| formula | symmetry | system | method | remark | result |
|---|---|---|---|---|---|
| HfSi2TaW2 | No. 42 | titanium incorporated on the tungsten sublattice (TiW), 25% Ti doping | PBEsol | - | density of states within about 0.4 eV of the Fermi level 0.650 states/eV per atom |
| CoPtReV | No. 10 | - | r2SCAN | - | density of states within about 0.4 eV of the Fermi level 0.719 states/eV per atom; shear modulus (Hill average) 160.0 GPa; Young's modulus (Hill average) 407.7 GPa; Poisson's ratio (Hill average) 0.274; longitudinal speed of sound in a polycrystal 5.745 km/s; transverse speed of sound in a polycrystal 3.205 km/s |
| O2ZnZr4 | No. 11 | neutral zirconium vacancy (VZr) (16-fold site), 28-atom host supercell | HSEsol | - | density of states within about 0.4 eV of the Fermi level 0.361 states/eV per atom |
| PtSSb | No. 198 | tellurium incorporated on the sulfur sublattice (TeS), 1-in-8 replacement | optB88-vdW | - | density of states within about 0.4 eV of the Fermi level 0.415 states/eV per atom |
| PdRu3Sc4 | No. 123 | - | OFR2 | - | density of states within about 0.4 eV of the Fermi level 0.599 states/eV per atom |
| NbV2Mo | P4/mmm | neutral Nb-on-Mo antisite, 32-atom cell | GAM | - | density of states within about 0.4 eV of the Fermi level 1.365 states/eV per atom |
| InSn2Y2 | No. 127 | neutral yttrium-on-indium antisite (YIn), 30-atom host supercell | HSEsol | - | density of states within about 0.4 eV of the Fermi level 0.492 states/eV per atom |
| Ni2ScZn | No. 123 | - | OFR2 | - | density of states within about 0.4 eV of the Fermi level 0.442 states/eV per atom |
| Al7Y3Zn2 | No. 166 | neutral aluminum-on-zinc antisite (AlZn), 48-atom host supercell | HSE12s | doubtful | density of states within about 0.4 eV of the Fermi level 0.297 states/eV per atom |
| YbCuAs2 | P4/nmm | - | PBEsol | - | density of states within about 0.4 eV of the Fermi level 2.110 states/eV per atom |
| Ca2GaPt4Si3 | No. 115 | neutral hydrogen at an interstitial site (H(i)), 40-atom host supercell | r²SCAN+SOC | - | density of states within about 0.4 eV of the Fermi level 0.447 states/eV per atom |
| Ca2MgO6Ru | No. 12 | neutral magnesium-on-ruthenium antisite (MgRu), 40-atom host supercell | PBEsol | - | density of states within about 0.4 eV of the Fermi level 0.415 states/eV per atom; spin polarisation near the Fermi level 18.51 %; net spin moment of the cell 1.599 μB; largest spin moment on one atom 0.342 μB |
| B2CaInO6 | No. 148 | gallium incorporated on the indium sublattice (GaIn), 1-in-4 replacement | MS0 | - | density of states within about 0.4 eV of the Fermi level 0.438 states/eV per atom |
| Ni2Sc2Si | No. 71 | gallium incorporated on the silicon sublattice (GaSi), 25% Ga doping | HSE06 | - | density of states within about 0.4 eV of the Fermi level 0.460 states/eV per atom |
| FeIrO4 | No. 109 | neutral iron vacancy (VFe), 24-atom host supercell | mBEEF | - | density of states within about 0.4 eV of the Fermi level 0.402 states/eV per atom; spin polarisation near the Fermi level 1.17 %; net spin moment of the cell 2.409 μB; largest spin moment on one atom 1.842 μB |
| Al5Ti4 | No. 139 | - | PBEsol | - | density of states within about 0.4 eV of the Fermi level 0.779 states/eV per atom |
| NiCr2Te4 | I41/amd | - | vdW-DF2 | - | density of states within about 0.4 eV of the Fermi level 0.592 states/eV per atom; spin polarisation near the Fermi level 19.83 %; largest spin moment on one atom 3.073 μB |
| LaPdCd | P31m | Au substituting for Pd (next to 3 Cd and 6 La), 1 in 9 | r2SCAN | - | density of states within about 0.4 eV of the Fermi level 0.693 states/eV per atom |
| GaInLa2Zn4 | No. 25 | - | WC | - | density of states within about 0.4 eV of the Fermi level 0.482 states/eV per atom |
| Zr4BN2 | Cmcm | - | PBEsol | - | density of states within about 0.4 eV of the Fermi level 0.444 states/eV per atom |
| Au8Ca3Sn3 | No. 2 | neutral oxygen at an interstitial site (O(i)), 28-atom host supercell | HSE06 | - | density of states within about 0.4 eV of the Fermi level 0.304 states/eV per atom |
| ordered Sn1.5Si5.5C | No. 156 | magnesium incorporated on the tin sublattice (MgSn) (site 1 of 3), 1-in-9 replacement | r2SCAN | - | density of states within about 0.4 eV of the Fermi level 0.094 states/eV per atom |
| L12 GeNi3 | - | molybdenum incorporated on the germanium sublattice (MoGe), 25% Mo doping | mBEEF | - | density of states within about 0.4 eV of the Fermi level 0.692 states/eV per atom |
| AlMo6Pt | No. 115 | neutral molybdenum-on-platinum antisite (MoPt), 32-atom host supercell | r²SCAN+SOC | - | density of states within about 0.4 eV of the Fermi level 0.676 states/eV per atom |
| Ir6Ti5Zn | No. 71 | - | r²SCAN+D3(BJ)-ATM | - | density of states within about 0.4 eV of the Fermi level 0.620 states/eV per atom |
| ordered ZrSb0.5P0.5 | No. 194 | hafnium incorporated on the zirconium sublattice (HfZr), 1-in-16 replacement | HSE06 | - | density of states within about 0.4 eV of the Fermi level 0.228 states/eV per atom |
| Al3MgSr | No. 119 | neutral magnesium vacancy (VMg), 45-atom host supercell | HSE06 | - | density of states within about 0.4 eV of the Fermi level 0.263 states/eV per atom |
| pyrite-type PdSe2 | - | magnesium incorporated on the palladium sublattice (MgPd), 1-in-8 replacement | HSE12 | - | density of states within about 0.4 eV of the Fermi level 0.364 states/eV per atom |
| Ba3Mg2Zn | No. 123 | cadmium incorporated on the zinc sublattice (CdZn), 1-in-4 replacement | HSE03 | - | density of states within about 0.4 eV of the Fermi level 0.816 states/eV per atom |
| MgPtRh2 | No. 123 | palladium incorporated on the rhodium sublattice (PdRh), 1-in-16 replacement | PBEsol | - | density of states within about 0.4 eV of the Fermi level 0.858 states/eV per atom |
| B2Ir3 | No. 43 | neutral helium at an interstitial site (He(i)), 30-atom host supercell | r2SCAN | - | density of states within about 0.4 eV of the Fermi level 0.502 states/eV per atom |
| Ag3Al4CuPt2Rh2Ti4 | No. 121 | - | r²SCAN+SOC | - | density of states within about 0.4 eV of the Fermi level 0.548 states/eV per atom; energy of mixing from Ti2RhPtCu2Al2 and Ti2RhPtAg2Al2 in the P-4m2 structure 4.703 meV/atom |